compound & space group & case & theory & remark & result \\
\hline
B1 YN & - & ε_[001] = +3%, uniaxial & PET-OMAD-S (machine-learned potential) & without LO-TO splitting & top zone-centre optical mode 260 cm^-1 \\
WPd3 & I4/mmm & at 5 GPa & PBEsol+DMFT & - & largest persistent d-electron local moment in the paramagnet 0.023 μB; largest instantaneous d-electron local moment 0.794 μB; m*/m$_{band}$ 1.016 \\
ScKTe$_2$ & P6$_3$/mmc & - & HSEsol & - & atomic volume 31 Å³ per atom \\
Sr$_2$CAs$_2$ClBr & Cm & ε_[010] = -1%, uniaxial & SevenNet-0+D3(BJ) (machine-learned potential) & doubtful: it relaxed to a cell whose proportions differ from the given one's by over 8% & E(ε) − E(0) -0.021 meV atom⁻¹; uniaxial tensile stress (negative in compression) 0.036 GPa \\